With rev-vdW-DF2, we obtain for an orthorhombic palladium monosilicide(110) slab (8.7 Å thick film) a density of states within about 0.2 eV of the Fermi level of 0.308 states/eV per atom.
Calculations on the (010) surface of MgCdO2 (Pmmn) (9.0 Å film) with HISS yield a computed smallest direct gap of 3.847 eV.
Calculations on L12 CrCo3 with r2SCAN+rVV10 yield a density of states within about 0.4 eV of the Fermi level of 1.117 states/eV per atom.
Calculations on Mn substituting for Cu (site 2 of 2) in Cu3Ga3SiSe8 (P-4) (1 in 6) with hybrid DFT (HSE06) (remark: doubtful: the moment doesn't fit the electron count, so bands are partly filled on this k-mesh) yield a computed widest gap near the Fermi level of 1.666 eV, a computed gap between filled and empty levels of 0.000 eV, a net spin moment of the cell of 4.5 μB and a largest spin moment on one atom of 4.397 μB.
With hybrid DFT (HSE06), we obtain for Zr_Sc in tetragonal LaSc2Ga2 (I4/mmm, no. 139) (1 out of 10) a density of states within about 0.4 eV of the Fermi level of 0.659 states/eV per atom.
Calculations on Pb_In in rhombohedral InGeTe (R-3m, no. 166) (1 out of 8) with MACE-MPA-0+D3(BJ) (machine-learned potential) yield a substitution energy of 0.6 eV.
With DFT (r2SCAN), we obtain for Cu2BeGeSe3Te (Cm) a volume of 22 Å³ per atom.
With DFT (PBEsol), we obtain for Co substituting for Fe in Fe2GaSi (P4/mmm) (1 in 16) a lattice constant a of 2.768 Å, a lattice constant c of 5.664 Å, a mean distance from the doped site to its 14 nearest neighbours of 2.578 Å and a change in volume per atom of -0.056 %.
With BEEF-vdW, we obtain for tetragonal MnNi5Se8 (I-4m2, no. 119) a density of states within about 0.4 eV of the Fermi level of 0.615 states/eV per atom, a spin polarisation near the Fermi level of -18.02 % and a largest spin moment on one atom of 1.986 μB.
With HSEsol, we obtain for neutral V_Zr (site 2 of 2) in hexagonal CaZr3N4 (P6_3/mmc, no. 194) (48 atoms per supercell) a density of states within about 0.4 eV of the Fermi level of 0.176 states/eV per atom.
With DFT (r2SCAN), we obtain for orthorhombic Ta3Ti3WCo5 (Imm2, no. 44) (remark: doubtful: it includes the strain energy of another functional's geometry) an energy of formation of -0.2 eV per atom.
With DFT (r2SCAN), we obtain for the (010) surface of SrLaO4 (Cm) (4.1 Å film) a surface energy of 0.8 J/m².
Calculations on a rhombohedral In4AlN3P2(11-20) slab (R3m, no. 160) (5.5 Å thick film) with hybrid DFT (HSE06) yield a computed band gap of 1.2 eV.
With DFT (PBEsol), we obtain for a neutral He interstitial in FePd6Zn5 (C2/m) (24-atom cell) a largest shift of a host atom of 0.339 Å.
Calculations on Pb_In (site 3 of 3) in orthorhombic Ba2Ag3In4Ga (C222, no. 21) (1 out of 12) with r2SCAN+rVV10 yield a density of states within about 0.4 eV of the Fermi level of 0.508 states/eV per atom.
Calculations on Ca2MgHf9N3 (P-3m1) with DFT (r2SCAN) yield an energy of formation of -0.5 eV per atom.
Calculations on a trigonal RbLiGeF6(11-20) slab (P312, no. 149) (7.8 Å thick film) with DFT (r2SCAN) yield a mean distance to the nearest neighbour of 1.854 Å, a distance between the film's outermost nuclei of 7.675 Å and a shortest distance between two atoms of 1.682 Å.
Calculations on a neutral H interstitial in CdZn7SeTe7 (Pm) (32-atom cell, from the pure elements) with DFT (r2SCAN) (remark: doubtful) yield a defect formation energy of 2.3 eV.
Calculations on rhombohedral Ru2RhCoAl4 (R3m, no. 160) with SevenNet-0 (machine-learned potential) yield a bulk modulus of 185 GPa.
With HISS+SOC, we obtain for a rhombohedral Ga5N2P2Sb(11-20) slab (R3m, no. 160) (7.3 Å thick film) (remark: doubtful: this k-mesh is coarse for a metal) an ionization potential of 4.9 eV.
With HSE12, we obtain for a sheet of monoclinic WMo4S4Se6 (Cm, no. 8) (1-layer) a mean electron mass of 0.39 electron masses.
Calculations on the (110) surface of RhCu5 (P4/mmm) (11.0 Å film) with r2SCAN+SOC yield a computed band gap of 0.0 eV.
Calculations on tetragonal ScHfIr2 (P4/mmm, no. 123) with optB86b-vdW (remark: doubtful) yield a density of states within about 0.4 eV of the Fermi level of 0.525 states/eV per atom.
Calculations on neutral V_Ga (next to 4 Ga and 7 Ti) in monoclinic Ti3CuGa3 (C2/m, no. 12) (relative to the pure elements, supercell of 42 atoms) with hybrid DFT (HSE06) (remark: doubtful: it includes the strain energy of another functional's geometry) yield a defect formation energy of 2.5 eV.